Calculated properties

orthorhombic LaCo3Ni2 (space group #65); DFT (PBEsol) (remark: doubtful: the cell and its end members may not have kept one structure); alloy formation enthalpy from the P6/mmm parent compounds LaNi5 and LaCo5 22.28 meV atom⁻¹